Computed values

r2SCAN+rVV10 with HSE06 band edges gives MoSi₂ (001) (I4/mmm) on top of CdF₂ (111) (Fm-3m) (remark: this method failed a lab check: a barrier's change between two metals on one substrate) a barrier height ΦBn of 0.147 eV and a barrier height ΦBp of 5.08 eV.
HSE06+SOC predicts that Ga0.75In0.25As/In0.3125Al0.5Ga0.1875As (substrate: Ga0.75In0.25As(001)) has a CBM of In0.3125Al0.5Ga0.1875As relative to Ga0.75In0.25As of 0.473 eV, a VBM of Ga0.75In0.25As relative to In0.3125Al0.5Ga0.1875As of 0.248 eV, a calculated Eg(In₀.₂₅Ga₀.₇₅As) of 0.883 eV and a calculated Eg(In₀.₃₁₂₅Al₀.₅Ga₀.₁₈₇₅As) of 1.60 eV.
r2SCAN+rVV10 gives the MoS₂ (0001) (P6₃/mmc)/RbBr (110) (Fm-3m) interface a work of separation W_sep of 0.221 J/m2, a shortest interfacial contact distance of 3.37 Å and an interface dipole of 0.309 eV.
r2SCAN+rVV10 with HSE06 band edges predicts that a vertical PbI₂/MoSi₂N₄ heterostructure of monolayers (remark: this method failed a lab check: barrier for holes) has a VBM of MoSi₂N₄ relative to PbI₂ of 0.823 eV.
r2SCAN+rVV10 predicts that the ZnWO₄ (010) (P2/c)/ZnO₂H₂ (001) (P2₁2₁2₁) interface has a work of separation W_sep of 1.33 J/m2, a shortest interfacial contact distance of 1.97 Å and an interface dipole of -0.343 eV.
r2SCAN+rVV10 with HSE06 band edges gives I41/amd TiO2(101) on Cmcm Ta3N5(001), fit 2 a VBM of TiO₂ relative to Ta₃N₅ of -2.19 eV and a CBM of TiO₂ relative to Ta₃N₅ of -0.834 eV.
r2SCAN+rVV10 with HSE06 band edges gives Fm-3m Au(111) on Fm-3m CaF2(111) (remark: this method failed a lab check: a barrier's change between two metals on one substrate) a barrier height ΦBn of 4.57 eV and a barrier height ΦBp of 4.92 eV.
r2SCAN+rVV10 with HSE06 band edges predicts that Pnma SrZrO3(001) on F-43m AlAs(110) has a VBM of SrZrO₃ relative to AlAs of -3.06 eV and a CBM of SrZrO₃ relative to AlAs of 0.266 eV.
r2SCAN+rVV10 with HSE06 band edges predicts that Pmc21 AlInN2(110) [wurtzite (10-10)] on R-3m RbPrSe2(10-11) (remark: 4f levels left out) has a VBM of AlInN₂ relative to RbPrSe₂ of -0.457 eV and a CBM of AlInN₂ relative to RbPrSe₂ of -0.457 eV.
r2SCAN+rVV10 with HSE06 band edges gives SrCN₂ (01-12) (R-3m)/Ga₂Se₃ (010) (Cc) a VBM of SrCN₂ relative to Ga₂Se₃ of -1.13 eV and a CBM of SrCN₂ relative to Ga₂Se₃ of 1.22 eV.
HSE06+SOC predicts that AlAs0.875P0.125/ZnS0.25Te0.75 on Zn0.75Cd0.25Se(110) (remark: this method failed a lab check: barrier for electrons) has a CBM of ZnS₀.₂₅Te₀.₇₅ relative to AlAs₀.₈₇₅P₀.₁₂₅ of 0.299 eV.
r2SCAN+rVV10 gives Al₂Si₃C₄O (Cmc2₁, #36) a cell volume per atom of 10.6 Å³/atom.
DFT (r2SCAN) predicts that a (10-12) slab of Cr₄ZnSe₃S (P-31m, #162) has a vacuum work function of 4.23 eV.
r2SCAN+rVV10 predicts that the PdSb₂ (100) (Pa-3)/LiH (100) (Fm-3m) interface (remark: this method failed a lab check: work of separation) has a work of separation W_sep of 0.280 J/m2.
r2SCAN+rVV10 with HSE06 band edges gives Fm-3m NaBr(110) on F-43m InAs(110), fit 3 a VBM of NaBr relative to InAs of -2.74 eV and a CBM of NaBr relative to InAs of 2.30 eV.
r2SCAN+rVV10 with HSE06 band edges gives Li₂O (111) (Fm-3m)/LaBO₃ (011) (Pnma) a VBM of Li₂O relative to LaBO₃ of 0.700 eV and a CBM of Li₂O relative to LaBO₃ of 0.633 eV.